DFT results

Li on Zr's site in HfZrO4 in P21 (an ordered alloy) was studied in DD-RSH-CAM, where its distance from the Li atom to its nearest neighbour, O (charge +2) equals 1.91 Å, its displacement of the Li atom from the lattice site (charge +2) equals 0.68 Å, its distance from the Li atom to its nearest neighbour, O (charge +1) equals 1.95 Å, its displacement of the Li atom from the lattice site (charge +1) equals 0.48 Å, its distance from the Li atom to its nearest neighbour, O (charge -1) equals 1.95 Å and its displacement of the Li atom from the lattice site (charge -1) equals 0.33 Å.